First-principles data

a 5-layer stack of BN in Ab Ba Ab Ba Ab stacking (atomic planes listed from the bottom, A/B/C for anions and a/b/c for cations) was studied in r2SCAN+rVV10 (remark: not checked against measurements), where its interlayer binding energy per interface equals 21.37 meV Å⁻², its electrostatic potential jump from the vacuum below to the vacuum above equals 0.0 mV and its 2D sheet polarization normal to the plane (positive toward the top) equals 0.000 pC/m.
Within r2SCAN+rVV10, AbA-BcB-AbA-BcB-AbA-BcB-stacked 6-layer WS2 (atomic planes listed from the bottom, A/B/C for anions and a/b/c for cations) (remark: not checked against measurements) is found to have an interlayer binding energy per interface of 22.39 meV Å⁻².